formula	space group	functional	mean atomic volume [Å3/atom]
orthorhombic zinc silicon phosphide	Pna2_1	DFT (r2SCAN)	18.9
Ni9Cu3Zn4N4	Pm-3m	DFT (r2SCAN)	10.6